First-principles data

formula & system & functional & remark & C_Q(¹¹⁵In) [MHz] \\
\hline
underdense amorphous InGaZnO$_{4}$ of density 5.24 g/cm³ & In atom (bonded to 5 O at 2.03 to 2.25 Å), quenched sample no. 7, free of defects & r²SCAN with semicore states & such values missed their lab check, which had only other elements; a learned potential made the glass & -284 \\